Computed values

rhombohedral ordered Si3.5Ge1.5C2 (space group R3m), P-on-C substitution (site 4 of 4), 8.33% P / DFT (LDA) / density of states within about 0.4 eV of the Fermi energy: 0.206 states/eV per atom
trigonal ordered Ga0.5Al0.5N (space group P3m1), Mn-on-Al substitution (site 1 of 2), 1 in 8 / DFT-PBE / max. atomic spin moment ms: 3.503 Bohr magnetons